Calculated properties

La4IrO7 (C2/m), Ba_La defect (8-fold site), 1 in 12 | GAM | density of electronic states g(E) within roughly 0.4 eV on either side of the Fermi level 0.361 states/eV per atom
SnPd7Te8 (P3m1), close pair | HSE | density of electronic states g(E) within roughly 0.4 eV on either side of the Fermi level 0.440 states/eV per atom
Sc6PAs5 (C2/m), Se_As defect (site 3 of 3), 1 in 20 | GGA-PBEsol | density of electronic states g(E) within roughly 0.4 eV on either side of the Fermi level 0.157 states/eV per atom
SrY3In4 (P4/mmm) | HSE | density of electronic states g(E) within roughly 0.4 eV on either side of the Fermi level 0.467 states/eV per atom
Hf2ZrC2 (R-3m), Nb substituting for Zr, 1 in 7 | GGA-PBEsol | density of electronic states g(E) within roughly 0.4 eV on either side of the Fermi level 0.483 states/eV per atom
infinite-layer SrCuO2, Ir_Sr defect, 1 in 8 | GGA-PBEsol | density of electronic states g(E) within roughly 0.4 eV on either side of the Fermi level 0.160 states/eV per atom
Ba2MgZn3Si4 (P-4m2), Pb substituting for Si (site 1 of 3), 5% Pb | r²SCAN (remark: doubtful) | density of electronic states g(E) within roughly 0.4 eV on either side of the Fermi level 0.198 states/eV per atom
Co2Pt5Ni3 (C2/m) | GGA-PBEsol | density of electronic states g(E) within roughly 0.4 eV on either side of the Fermi level 1.321 states/eV per atom | spin polarisation near the Fermi level -44.13 % | maximum local spin moment 1.906 μ_B
Mn2Co3Si (Cmmm) | r²SCAN | density of electronic states g(E) within roughly 0.4 eV on either side of the Fermi level 0.573 states/eV per atom | spin polarisation near the Fermi level 43.98 % | maximum local spin moment 3.379 μ_B
anti-CdI2-type dititanium oxide, Au_Ti defect, 25% Au | OFR2 | density of electronic states g(E) within roughly 0.4 eV on either side of the Fermi level 0.620 states/eV per atom
Ca2Pd3Sn2 (R3m), neutral Va_Sn defect (11-fold site), 28-atom cell | HSE | density of electronic states g(E) within roughly 0.4 eV on either side of the Fermi level 0.389 states/eV per atom
CrFe2GaC (P4/mmm), neutral Ga_Fe defect, 30-atom cell | GGA-PBEsol | density of electronic states g(E) within roughly 0.4 eV on either side of the Fermi level 0.833 states/eV per atom | spin polarisation near the Fermi level -14.25 % | M_tot per cell 15.47 μ_B | maximum local spin moment 0.997 μ_B
Zr5Te6 (P-3m1), La_Zr defect (site 1 of 4), 1 in 15 | r²SCAN+SOC | density of electronic states g(E) within roughly 0.4 eV on either side of the Fermi level 0.618 states/eV per atom
Nb3Zn (Pm-3n) | SOGGA | density of electronic states g(E) within roughly 0.4 eV on either side of the Fermi level 1.240 states/eV per atom
Nb5Si3 (pentaniobium trisilicide) (I4/mcm), Au_Nb defect (11-fold site), 5% Au | r²SCAN | density of electronic states g(E) within roughly 0.4 eV on either side of the Fermi level 0.392 states/eV per atom
Rh3Bi2S2 (I213) | MS-PBEl | density of electronic states g(E) within roughly 0.4 eV on either side of the Fermi level 0.490 states/eV per atom